r²SCAN+rVV10 predicts that the reaction Si-O + H2O → Si-OH + H-O of one molecule with one Si-O bond in glassy SiO2 (at one 1.63 Å bond picked for a low transition state, with the attacked Si bonded to 4 O, and the leaving O to 2 Si at an angle of 117° to the bond) (remark: a learned potential made the glass) has a ZPVE contribution to the reactant-complex energy (w.r.t. the infinitely separated molecule and glass) of 0.06 eV. CCSD(T)//ωB97X-D3(BJ) predicts that the gas-phase DI channel e⁻ + GaOCl → 2e⁻ + GaCl⁺ + O (remark: not checked against measurements) has a 0 K thermochemical threshold energy of 13.10 eV.